tetragonal Zn<sub>3</sub>Al [No. 139]
functional: GGA-PBEsol
ρ<sub>0λ</sub> within the basal plane: 5.772 10⁻¹⁶ Ω m²
out-of-plane (c-axis) ρλ product: 6.066 10⁻¹⁶ Ω m²